According to r2SCAN+rVV10, an isolated slab of 6 cation layers cleaved from bulk rutile TiO2 (P42/mnm) along the (110) plane (2 La_Ti and 1 V_O in a bare 2×1 cell of 38 Å², dopants in the first subsurface cation layer) (remark: not checked against measurements) has a mean effective coordination number of La of 6.85, a mean bond length of La of 2.455 Å, a mean Bader charge of La of 2.17 e, a shortest distance from La to La of 3.84 Å, a shortest distance from La to O vacancy of 1.35 Å and a mean change in the bond vectors far from the dopants of 0.04 Å.